Calculated properties

r2SCAN run on As2Ca2Pd (space group C2/m) finished: interband imaginary permittivity ε″ at 0.5 eV = 1.6, interband imaginary permittivity ε″ at 0.75 eV = 1.5, interband imaginary permittivity ε″ at 1 eV = 8.0, interband imaginary permittivity ε″ at 1.25 eV = 8.0, interband imaginary permittivity ε″ at 1.5 eV = 11, interband imaginary permittivity ε″ at 2 eV = 12
r2SCAN run on InSc6Zr3 (space group P21/m) finished: principal component of the electric field gradient at the indium site = 15.6 ×10²¹ V/m², ηQ(In) = 0.46, magnitude of CQ(In) = 292 MHz, highest pure quadrupole resonance frequency of indium = 47.8 MHz
r²SCAN+rVV10 run on C14H16O5 (space group P-1) finished: energy above the ground-state hull = 194 meV/atom, cohesive energy (E_coh) = 4.88 eV atom⁻¹, mass density = 1.46 g/cm3
r2SCAN run on Au5Ni2Pd5 (space group C2/m) finished: ρλ figure of merit along the worst transport axis = 15.1 ×10⁻¹⁶ Ω m², spin polarization of the current = 43 %
r²SCAN+rVV10 run on I8KPb2Y (space group P2/m) finished: average atomic basin volume of potassium from Bader analysis = 21.6 Å³, average atomic basin volume of lead from Bader analysis = 27.4 Å³, average atomic basin volume of yttrium from Bader analysis = 16.1 Å³, average atomic basin volume of iodine from Bader analysis = 53.0 Å³
r2SCAN run on AsBr2NZn4 (space group I-4) finished: magnitude of CQ(As) = 15.7 MHz, highest pure quadrupole resonance frequency of arsenic = 7.87 MHz, principal component of the electric field gradient at the nitrogen site = 0.39 ×10²¹ V/m², ηQ(N) = 0.00, magnitude of CQ(N) = 0.190 MHz, highest pure quadrupole resonance frequency of nitrogen = 0.143 MHz
r2SCAN run on AsRh4Zn3 (space group P4/mmm) finished: mean net atomic charge of Rh from Bader analysis = -0.42 e, mean net atomic charge of Zn from Bader analysis = 0.51 e, mean net atomic charge of As from Bader analysis = 0.13 e
r2SCAN run on Pd5Au2In (space group I4/mmm) finished: interband imaginary permittivity ε″ at 0.5 eV = 72, interband imaginary permittivity ε″ at 0.75 eV = 89, interband imaginary permittivity ε″ at 1 eV = 50, interband imaginary permittivity ε″ at 1.25 eV = 31, interband imaginary permittivity ε″ at 1.5 eV = 24, interband imaginary permittivity ε″ at 2 eV = 17
r2SCAN run on Ta2V2Mo3 (space group C2/m) finished: calculated Eg (with SOC) = 0.00 eV
HSE06 run on F5Na2Pd (space group C2/m) finished: calculated direct gap Eg^dir = 3.02 eV
r2SCAN run on AgBiTi6 (space group Amm2) finished: net spin moment = 0.0 μB per atom
r2SCAN run on Al3Cu3Ni2 (space group P-1) finished: average atomic basin volume of nickel from Bader analysis = 16.4 Å³, average atomic basin volume of copper from Bader analysis = 14.6 Å³, average atomic basin volume of aluminum from Bader analysis = 6.5 Å³
r²SCAN+rVV10 run on BiCs3Se6Y2 (space group C2/m) finished: VB1–VB2 splitting = 0.12 eV
r²SCAN+rVV10 run on Cs2YbCl4 (space group I4/mmm) finished: Cl 3p electron count per atom (filled states) = 5.6, occupied Cl 3p band center relative to the valence band maximum = -5.83 eV
r2SCAN run on BaAlPaO5 (space group C2/c) finished: effective hole mass along a direction tilted 6° from the c axis = 1.5 m_e, hole effective mass mh* at 6° from the (100) normal = 12 m_e, effective hole mass parallel to b = 13 m_e
r2SCAN run on GaMg5Rh6 (space group Immm) finished: CIE L* = 77, CIELAB a* = 3, b* = 2, CIELAB chroma C* = 4